We ran HSE06 on r2SCAN geometries on an O atom (neighbours Ga at 1.97 Å (which has 6 O), Ga at 2.00 Å (5 O), In at 2.11 Å (6 O), In at 2.30 Å (5 O); 3.09 Å from the defect) at an O vacancy (charge +1; the missing O was bonded to 1 In, 2 Ga and 1 Zn; nearest metals In at 2.1 Å, Ga at 2.4 Å, Zn at 2.6 Å, Ga at 2.8 Å and Zn at 3.2 Å) in amorphous mixed oxide of indium, gallium and zinc in the atomic proportions 1:4:1 (remark: a learned potential made the glass; this form is never the stable one in HSE06) and found that its l = 0 component of the spin population in the atom's PAW augmentation sphere is 0.005 electrons and its p-electron spin moment of the atom within its PAW sphere is 0.036 electrons.
We ran r2SCAN on an O atom (neighbours Zn at 1.96 Å (which has 4 O), Zn at 1.97 Å (4 O), Zn at 2.03 Å (3 O), Zn at 2.07 Å (4 O); 5.45 Å from the defect) at an O vacancy holding one H (charge 0; as H on metal; the missing O was bonded to 1 Ga and 2 Zn; nearest metals Ga at 1.6 Å, Zn at 2.1 Å, Zn at 2.9 Å, Zn at 3.1 Å and Zn at 3.5 Å) in amorphous ternary oxide containing gallium and zinc in a mole ratio of 1 to 5 (remark: a learned potential made the glass; this form is never the stable one in HSE06) and found that its l = 0 component of the spin population in the atom's PAW augmentation sphere is 0.006 electrons and its p-electron spin moment of the atom within its PAW sphere is 0.045 electrons.
We ran LAK on r2SCAN geometries on a Ga atom (neighbours O at 1.79, 1.82, 1.86 and 1.88 Å; nearest metal Ga at 3.10 Å; 4.55 Å from the defect) at an O vacancy (charge +1; the missing O was bonded to 2 Ga and 2 Zn; nearest metals Ga at 1.8 Å, Zn at 2.1 Å, Ga at 2.4 Å, Zn at 2.5 Å and Ga at 3.4 Å) in amorphous ternary oxide containing gallium and zinc in a mole ratio of 2 to 1 (remark: a learned potential made the glass; this form is never the stable one in HSE06) and found that its l = 0 component of the spin population in the atom's PAW augmentation sphere is 0.003 electrons, its p-electron spin moment of the atom within its PAW sphere is 0.004 electrons and its d spin density integrated over the atom's PAW sphere is 0.001 electrons.
We ran r2SCAN on an O atom (neighbours Zn at 1.99 Å (which has 5 O), In at 2.07 Å (5 O), In at 2.10 Å (6 O); 3.23 Å from the defect) at an O vacancy (charge +1; the missing O was bonded to 1 In and 2 Ga; nearest metals Ga at 1.7 Å, In at 2.0 Å, Ga at 2.4 Å, Zn at 2.7 Å and Ga at 3.6 Å) in amorphous mixed oxide of indium, gallium and zinc in the atomic proportions 1:2:1 (remark: a learned potential made the glass; this form is never the stable one in HSE06) and found that its l = 0 component of the spin population in the atom's PAW augmentation sphere is 0.003 electrons and its p-electron spin moment of the atom within its PAW sphere is 0.044 electrons.
When a Ga atom (neighbours O at 1.85, 1.86, 1.87 and 1.88 Å; nearest metal Ga at 2.73 Å; 3.91 Å from the defect) at an O vacancy (charge +1; the missing O was bonded to 1 In and 2 Ga; nearest metals Ga at 1.5 Å, Ga at 2.5 Å, In at 2.6 Å, In at 3.4 Å and Ga at 3.6 Å) in amorphous ternary oxide containing indium and gallium in a mole ratio of 1 to 5 is calculated with HSE06 on r2SCAN geometries (remark: a learned potential made the glass; this form is never the stable one in HSE06), the l = 0 component of the spin population in the atom's PAW augmentation sphere is 0.005 electrons, the p-electron spin moment of the atom within its PAW sphere is 0.004 electrons and the d spin density integrated over the atom's PAW sphere is 0.001 electrons.
When an H atom (neighbours Zn at 1.75 Å (which has 5 O); nearest O at 2.28 and 2.49 Å) with the most spin in its sphere at interstitial H (charge 0; as H on metal; nearest metals Zn at 1.7 Å, Zn at 2.3 Å, In at 2.7 Å, Ga at 2.7 Å and Zn at 3.0 Å) in amorphous mixed oxide of indium, gallium and zinc in the atomic proportions 1:1:2 is calculated with HSE06 on r2SCAN geometries (remark: a learned potential made the glass; this form is never the stable one in HSE06), the l = 0 component of the spin population in the atom's PAW augmentation sphere is 0.278 electrons.
We ran HSE06 on r2SCAN geometries on an In atom (neighbours O at 2.08, 2.09, 2.18, 2.21 and 2.46 Å; nearest metal Zn at 2.99 Å; 2.4 Å from the defect) at an O vacancy (charge +1; the missing O was bonded to 4 In; nearest metals In at 1.7 Å, In at 2.2 Å, In at 2.3 Å, In at 2.4 Å and Zn at 3.7 Å) in amorphous mixed oxide of indium, gallium and zinc in the atomic proportions 5:1:6 (remark: a learned potential made the glass; it may ionize in a larger cell; this form is never the stable one in HSE06) and found that its l = 0 component of the spin population in the atom's PAW augmentation sphere is 0.019 electrons, its p-electron spin moment of the atom within its PAW sphere is 0.003 electrons and its d spin density integrated over the atom's PAW sphere is 0.004 electrons.
When an O atom (neighbours Zn at 1.91 Å (which has 3 O), Zn at 1.99 Å (4 O), Zn at 2.14 Å (5 O), In at 2.24 Å (4 O); 3.3 Å from the defect) at an O vacancy holding one H (charge 0; as H on metal; the missing O was bonded to 1 In and 2 Zn; nearest metals Zn at 1.8 Å, Zn at 2.0 Å, In at 2.1 Å, In at 3.2 Å and Zn at 3.3 Å) in amorphous ternary oxide containing indium and zinc in a mole ratio of 1 to 2 is calculated with HSE06 on r2SCAN geometries (remark: a learned potential made the glass; it may ionize in a larger cell; this form is never the stable one in HSE06), the l = 0 component of the spin population in the atom's PAW augmentation sphere is 0.012 electrons and the p-electron spin moment of the atom within its PAW sphere is 0.039 electrons.
We ran LAK on r2SCAN geometries on a Ga atom (neighbours O at 1.82, 1.85, 1.86 and 1.88 Å; nearest metal Ga at 2.85 Å; 4.36 Å from the defect) at an O vacancy (charge +1; the missing O was bonded to 1 In, 1 Ga and 1 Zn; nearest metals Ga at 1.8 Å, In at 2.1 Å, Zn at 2.7 Å, Zn at 3.0 Å and Ga at 3.4 Å) in amorphous InGaZnO4 (remark: a learned potential made the glass; this form is never the stable one in HSE06) and found that its l = 0 component of the spin population in the atom's PAW augmentation sphere is 0.004 electrons, its p-electron spin moment of the atom within its PAW sphere is 0.004 electrons and its d spin density integrated over the atom's PAW sphere is 0.002 electrons.
We ran LAK on r2SCAN geometries on an H atom (neighbours Zn at 1.73 Å (which has 3 O), Ga at 1.85 Å (3 O); nearest O at 2.55 and 2.77 Å) at an O vacancy holding one H (charge 0; as H on metal; the missing O was bonded to 1 Ga and 3 Zn; nearest metals Ga at 1.8 Å, Zn at 1.9 Å, Zn at 2.4 Å, Zn at 2.7 Å and Ga at 2.9 Å) in amorphous mixed oxide of indium, gallium and zinc in the atomic proportions 1:3:6 (remark: a learned potential made the glass; it may ionize in a larger cell; this form is never the stable one in HSE06) and found that its l = 0 component of the spin population in the atom's PAW augmentation sphere is 0.019 electrons.
We ran HSE06 on r2SCAN geometries on an In atom (neighbours O at 2.10, 2.15, 2.15 and 2.21 Å; nearest metal In at 2.90 Å; 4.79 Å from the defect) with the most spin in its sphere at an O vacancy holding one H (charge 0; as H on metal; the missing O was bonded to 2 In and 2 Ga; nearest metals Ga at 2.0 Å, In at 2.3 Å, Ga at 2.4 Å, In at 2.4 Å and Ga at 3.4 Å) in amorphous In-Ga oxide (In:Ga = 3:1) (remark: a learned potential made the glass; it may ionize in a larger cell; this form is never the stable one in HSE06) and found that its l = 0 component of the spin population in the atom's PAW augmentation sphere is 0.143 electrons, its p-electron spin moment of the atom within its PAW sphere is 0.096 electrons and its d spin density integrated over the atom's PAW sphere is 0.007 electrons.
We ran HSE06 on r2SCAN geometries on a Zn atom (neighbours O at 1.95, 1.97, 2.05 and 2.43 Å; nearest metal Ga at 2.70 Å; 1.87 Å from the defect) at an O vacancy holding one H (charge 0; as H on metal; the missing O was bonded to 2 Ga and 1 Zn; nearest metals Ga at 1.7 Å, Zn at 1.9 Å, Ga at 1.9 Å, Ga at 2.9 Å and Zn at 3.5 Å) in amorphous In-Ga-Zn oxide (In:Ga:Zn = 1:3:2) (remark: a learned potential made the glass; this form is never the stable one in HSE06) and found that its l = 0 component of the spin population in the atom's PAW augmentation sphere is 0.039 electrons, its p-electron spin moment of the atom within its PAW sphere is 0.050 electrons and its d spin density integrated over the atom's PAW sphere is 0.016 electrons.
We ran r2SCAN on an H atom (neighbours Ga at 1.66 Å (which has 3 O), In at 2.40 Å (4 O); nearest O at 2.79 and 2.80 Å) at an O vacancy holding one H (charge 0; as H on metal; the missing O was bonded to 2 In, 1 Ga and 1 Zn; nearest metals Ga at 1.9 Å, In at 2.4 Å, Zn at 2.5 Å, In at 2.6 Å and In at 3.6 Å) in amorphous mixed oxide of indium, gallium and zinc in the atomic proportions 3:2:1 (remark: a learned potential made the glass; it may ionize in a larger cell; this form is never the stable one in HSE06) and found that its l = 0 component of the spin population in the atom's PAW augmentation sphere is 0.033 electrons.
When an O atom (neighbours Ga at 1.86 Å (which has 3 O), Ga at 1.89 Å (4 O), In at 2.20 Å (6 O); 3.07 Å from the defect) at an O vacancy (charge +1; the missing O was bonded to 4 Ga; nearest metals Ga at 1.9 Å, Ga at 2.3 Å, Ga at 2.3 Å, Ga at 2.4 Å and Ga at 3.2 Å) in amorphous ternary oxide containing indium and gallium in a mole ratio of 1 to 2 is calculated with LAK on r2SCAN geometries (remark: a learned potential made the glass; this form is never the stable one in HSE06), the l = 0 component of the spin population in the atom's PAW augmentation sphere is 0.004 electrons and the p-electron spin moment of the atom within its PAW sphere is 0.064 electrons.
We ran HSE06 on r2SCAN geometries on a Zn atom (neighbours O at 1.91, 1.94, 1.98 and 2.00 Å; nearest metal Zn at 2.92 Å; 4.99 Å from the defect) at an O vacancy (charge +1; the missing O was bonded to 2 Ga and 1 Zn; nearest metals Ga at 1.8 Å, Zn at 2.2 Å, Ga at 2.9 Å, Zn at 2.9 Å and Ga at 3.2 Å) in amorphous ternary oxide containing gallium and zinc in a mole ratio of 1 to 1 (remark: a learned potential made the glass; this form is never the stable one in HSE06) and found that its l = 0 component of the spin population in the atom's PAW augmentation sphere is 0.003 electrons, its p-electron spin moment of the atom within its PAW sphere is 0.003 electrons and its d spin density integrated over the atom's PAW sphere is 0.002 electrons.
When an O atom (neighbours Ga at 1.78 Å (which has 4 O), Ga at 1.82 Å (4 O); 2.51 Å from the defect) at an O vacancy holding two H (charge +1; as unbonded H and H on metal; the missing O was bonded to 3 Ga; nearest metals Ga at 1.7 Å, Ga at 2.1 Å, Ga at 2.5 Å, Ga at 3.0 Å and Ga at 3.4 Å) in amorphous ternary oxide containing gallium and zinc in a mole ratio of 5 to 1 is calculated with HSE06 on r2SCAN geometries (remark: a learned potential made the glass; this form is never the stable one in HSE06), the l = 0 component of the spin population in the atom's PAW augmentation sphere is 0.002 electrons and the p-electron spin moment of the atom within its PAW sphere is 0.061 electrons.
When an In atom (neighbours O at 2.04, 2.11, 2.16, 2.16 and 2.18 Å; nearest metal Ga at 3.09 Å; 2.27 Å from the defect) at an O vacancy (charge +1; the missing O was bonded to 2 In and 2 Ga; nearest metals In at 1.8 Å, Ga at 2.0 Å, In at 2.3 Å, Ga at 2.8 Å and Ga at 3.4 Å) in amorphous In-Ga oxide (In:Ga = 2:1) is calculated with r2SCAN (remark: a learned potential made the glass; it may ionize in a larger cell; this form is never the stable one in HSE06), the l = 0 component of the spin population in the atom's PAW augmentation sphere is 0.013 electrons, the p-electron spin moment of the atom within its PAW sphere is 0.013 electrons and the d spin density integrated over the atom's PAW sphere is 0.006 electrons.
We ran HSE06 on r2SCAN geometries on an O atom (neighbours Zn at 1.94 Å (which has 4 O), Zn at 2.00 Å (4 O), Zn at 2.01 Å (4 O), Zn at 2.04 Å (4 O); 2.44 Å from the defect) at interstitial H (charge 0; as H on metal; nearest metals Zn at 1.7 Å, Zn at 1.8 Å, Zn at 2.9 Å, Zn at 3.2 Å and Zn at 3.2 Å) in amorphous ternary oxide containing indium and zinc in a mole ratio of 1 to 5 (remark: a learned potential made the glass; this form is never the stable one in HSE06) and found that its l = 0 component of the spin population in the atom's PAW augmentation sphere is 0.008 electrons and its p-electron spin moment of the atom within its PAW sphere is 0.166 electrons.
When an O atom (neighbours In at 2.06 Å (which has 5 O), In at 2.07 Å (4 O), In at 2.19 Å (6 O); 2.23 Å from the defect) at an O vacancy (charge +1; the missing O was bonded to 2 In and 1 Ga; nearest metals Ga at 1.7 Å, In at 2.1 Å, In at 2.4 Å, Ga at 3.4 Å and Zn at 3.5 Å) in amorphous mixed oxide of indium, gallium and zinc in the atomic proportions 3:1:2 is calculated with HSE06 on r2SCAN geometries (remark: a learned potential made the glass; this form is never the stable one in HSE06), the l = 0 component of the spin population in the atom's PAW augmentation sphere is 0.006 electrons and the p-electron spin moment of the atom within its PAW sphere is 0.053 electrons.
When a Ga atom (neighbours O at 1.80, 1.87 and 2.09 Å; nearest metal Zn at 3.10 Å; 1.73 Å from the defect) with the most spin in its sphere at an O vacancy (charge +1; the missing O was bonded to 1 In and 2 Ga; nearest metals Ga at 1.7 Å, In at 2.1 Å, Ga at 2.3 Å, Ga at 3.2 Å and Ga at 3.7 Å) in amorphous mixed oxide of indium, gallium and zinc in the atomic proportions 2:3:1 is calculated with r2SCAN (remark: a learned potential made the glass; this form is never the stable one in HSE06), the l = 0 component of the spin population in the atom's PAW augmentation sphere is 0.131 electrons, the p-electron spin moment of the atom within its PAW sphere is 0.110 electrons and the d spin density integrated over the atom's PAW sphere is 0.002 electrons.
We ran LAK on r2SCAN geometries on a Ga atom (neighbours O at 1.89, 1.90, 1.94, 1.95 and 1.95 Å; nearest metal Ga at 2.89 Å; 4.93 Å from the defect) at an O vacancy (charge +1; the missing O was bonded to 3 Ga; nearest metals Ga at 1.8 Å, Ga at 1.9 Å, Ga at 2.2 Å, Ga at 3.4 Å and Ga at 3.5 Å) in amorphous Ga2O3 (remark: a learned potential made the glass; this form is never the stable one in HSE06) and found that its l = 0 component of the spin population in the atom's PAW augmentation sphere is 0.002 electrons, its p-electron spin moment of the atom within its PAW sphere is 0.002 electrons and its d spin density integrated over the atom's PAW sphere is 0.001 electrons.
We ran r2SCAN on a Ga atom (neighbours O at 1.86, 1.89, 2.01 and 2.07 Å; nearest metal Zn at 2.84 Å; 1.97 Å from the defect) with the most spin in its sphere at an O vacancy (charge +1; the missing O was bonded to 1 Ga and 3 Zn; nearest metals Ga at 2.0 Å, Zn at 2.1 Å, Zn at 2.3 Å, Zn at 2.4 Å and Zn at 3.5 Å) in amorphous ternary oxide containing gallium and zinc in a mole ratio of 1 to 2 (remark: a learned potential made the glass; this form is never the stable one in HSE06) and found that its l = 0 component of the spin population in the atom's PAW augmentation sphere is 0.078 electrons, its p-electron spin moment of the atom within its PAW sphere is 0.067 electrons and its d spin density integrated over the atom's PAW sphere is 0.005 electrons.
We ran r2SCAN on an In atom (neighbours O at 2.03, 2.15, 2.16, 2.16 and 2.30 Å; nearest metal Ga at 3.08 Å; 6.15 Å from the defect) at an O vacancy (charge +1; the missing O was bonded to 3 In and 1 Zn; nearest metals In at 2.3 Å, In at 2.4 Å, Zn at 2.5 Å, In at 2.8 Å and Ga at 3.0 Å) in amorphous mixed oxide of indium, gallium and zinc in the atomic proportions 2:1:3 (remark: a learned potential made the glass; this form is never the stable one in HSE06) and found that its l = 0 component of the spin population in the atom's PAW augmentation sphere is 0.001 electrons, its p-electron spin moment of the atom within its PAW sphere is -0.001 electrons and its d spin density integrated over the atom's PAW sphere is 0.001 electrons.
When an In atom (neighbours O at 2.04, 2.07, 2.30 and 2.43 Å; nearest metal Zn at 2.80 Å; 1.98 Å from the defect) with the most spin in its sphere at an O vacancy (charge +1; the missing O was bonded to 1 In and 2 Zn; nearest metals Zn at 1.8 Å, In at 2.0 Å, Zn at 2.3 Å, Zn at 3.4 Å and Zn at 3.5 Å) in amorphous ternary oxide containing indium and zinc in a mole ratio of 1 to 1 is calculated with r2SCAN (remark: a learned potential made the glass; this form is never the stable one in HSE06), the l = 0 component of the spin population in the atom's PAW augmentation sphere is 0.101 electrons, the p-electron spin moment of the atom within its PAW sphere is 0.086 electrons and the d spin density integrated over the atom's PAW sphere is 0.003 electrons.